DFT results

NiAs-type aluminum arsenide / DFT-PBEsol / DOS within ~0.2 eV of E_F: 0.206 states/eV per atom / mean Fermi speed: 6.506 10⁵ m/s / E − E_WZ: 164.5 meV per atom
Hf3ZrN4 (space group C2/m), C2/m order with 46% unlike pairs / DFT-PBEsol / DOS within ~0.4 eV of E_F: 0.286 states/eV per atom / total energy minus that of the C2/m configuration in which 42% of pairs are unlike: 2.933 meV per atom
HfSSe, sheet / DFT-PBEsol (remark: without LO-TO splitting) / highest-frequency Γ mode without LO–TO splitting: 310 cm⁻¹
low quartz (silicon dioxide), +1.2% (0001) biaxial strain / DFT-r2SCAN (remark: doubtful) / harmonic average of the effective mass of holes over crystal directions: 3.346 m_0
HgCdS2 (space group P4/mmm) / PBE+D3(BJ) / DOS within ~0.2 eV of E_F: 0.249 states/eV per atom / mean Fermi speed: 5.215 10⁵ m/s
Pb3SSeTe (space group Imm2) / DFT-PBE / crystal density: 5.700 g cm⁻³ / average nearest-neighbor distance ⟨d_NN⟩: 2.960 Å / unit-cell edge length a: 4.922 Å / unit cell dimension b: 4.934 Å / c-axis lattice parameter: 20.64 Å / average distance from the Pb site to its 4 nearest neighbors: 3.009 Å
ordered Ge0.3Si0.7 (space group Imm2), +0.8% (001) biaxial strain / DFT-PBEsol / unit-cell edge length a: 3.920 Å / unit cell dimension b: 3.922 Å / c-axis lattice parameter: 27.28 Å / crystal density: 3.282 g cm⁻³ / average nearest-neighbor distance ⟨d_NN⟩: 2.378 Å / distance from silicon to the closest atom in its first coordination shell: 2.366 Å
Hf2ZrSiO8 (space group Pmm2) / MACE-MPA-0 (machine-learned potential) / atomic volume: 11.0 Å^3/atom
yttrium ruthenium tin silicide (YRu3SnSi) (space group P-6m2), +1.2% (0001) biaxial strain / RPBE / net magnetic moment μ: 0.11 Bohr magnetons per atom
Ta2Si3C5 (space group R3m) / PET-OMat-S (machine-learned potential) / isotropic shear modulus μ (Hill approximation): 102.0 GPa / Young's modulus (Voigt–Reuss–Hill average): 260.8 GPa / elastic stiffness c11: 369.2 GPa / elastic stiffness c12: 93.30 GPa / elastic stiffness c13: 101.0 GPa / elastic stiffness c33: 441.3 GPa
Cr2PbGeI2, ultrathin sheet, ε_biax = +0.5% in plane / DFT-PBEsol / calculated band-gap energy: 0.00 eV
W6ZnSiSe6 (space group P-6) / PET-OMAD-S (machine-learned potential) / atomic volume: 18.4 Å^3/atom